Simulation summary

Task: estimate the DFT (r2SCAN) result for TaNb4C5 (Immm).
Answer: magnetic moment 0.00 μB per atom

Task: estimate the DFT (r2SCAN) result for orthorhombic TiWN₂ (Imm2, orthorhombic).
Answer: calculated band gap 0.00 eV